DFT results

Calculations on the CaCO₃(101̄4) (calcite structure)/Co(0001) interface with r²SCAN+rVV10 with HSE06 band edges yield an electron barrier of 3.83 eV.
Calculations on the VS₂–PtSe₂ monolayer interface with r²SCAN+rVV10 with HSE06 band edges (remark: this method failed a lab check: a barrier's change between two contacts, against spectra) yield an electron barrier of 1.208 eV and a hole barrier of 0.533 eV.
With r²SCAN+rVV10, we obtain for an AlGa₃N₄(010) [Cm] [wurtzite (11-20)]/InGa₃N₄(010) [Cm] [wurtzite (11-20)] stack a work of separation of 3.97 J/m², a shortest distance across of 1.93 Å and an interface dipole of 0.14 eV.
Calculations on a Na contact to InP(001) with r²SCAN with HSE06 band edges (remark: this method failed a lab check: a barrier's change between two contacts on one III–V crystal; this method failed a lab check: a barrier's change between two nitrides or other such compounds on Si or Ge) yield an electron barrier of 0.18 eV and a hole barrier of 1.15 eV.
With r²SCAN with hybrid band edges, we obtain for amorphous Y0.9La0.1O1.29N0.14 on SiGe (remark: a learned potential made the glass; this method failed its lab check) an electron barrier of 1.751 eV and a hole barrier of 1.691 eV.
With DFT (r2SCAN), we obtain for HfC on Ge(110) an interface energy of 1.06 J/m².
Calculations on a PdHg(110) [P4/mmm]/CdS(110) [F4̄3m] stack with r²SCAN+rVV10 (remark: this method failed a lab check: work of separation) yield a work of separation of 0.79 J/m².
With r²SCAN+rVV10 with HSE06 band edges, we obtain for Ga₂AsP(001) [P4̄m2] [zincblende (100)]/AlNbO₄(001) [C2/m] a valence offset (film less substrate) of 4.10 eV and a conduction offset (film less substrate) of 0.74 eV.
Calculations on TiPt3 on AlGaAs2(110) with r²SCAN with HSE06 band edges (remark: this method failed its lab check) yield an electron barrier of 0.74 eV and a hole barrier of 1.00 eV.
With r²SCAN+rVV10, we obtain for Pbcn FeAl3Si2(001) on Imm2 Cu2SnTe3(010) a work of separation of 1.41 J/m², a shortest distance across of 2.36 Å and a contact potential of 0.17 eV.
Calculations on an Ir₂P contact to 4H-SiC(0001̄) with r²SCAN with HSE06 band edges (remark: this method failed its lab check) yield an electron barrier of 1.06 eV and a hole barrier of 2.08 eV.
Calculations on a Bi₂O₃(010) [P2₁/c]/LaAlO₃(110) [Pm3̄m] stack with r²SCAN+rVV10 yield a work of separation of 0.81 J/m², a shortest distance across of 1.89 Å and an interface dipole of -1.07 eV.
With r²SCAN+rVV10 with HSE06 band edges, we obtain for F-43m ZnS(110) on I-42d AgAlS2(110) (remark: this method missed its lab check) a valence offset (film less substrate) of -0.44 eV and a conduction offset (film less substrate) of -0.23 eV.
With r²SCAN with HSE06 band edges, we obtain for an Y₅Si₃ contact to Si(001), with H segregation (remark: this method failed its lab check) an electron barrier of 0.10 eV and a hole barrier of 1.02 eV.
Calculations on Si₀.₆In₀.₄O₁.₈ on top of 4H-SiC with dielectric-dependent PBE0 (remark: a learned potential made the glass) yield a theoretical insulator gap of 5.757 eV.
Calculations on a Co(101̄0) [P6₃/mmc]/Co₂MnGa(100) [Fm3̄m] stack with r²SCAN+rVV10 yield a work of separation of 4.53 J/m², a shortest distance across of 2.17 Å and a contact potential of 0.45 eV.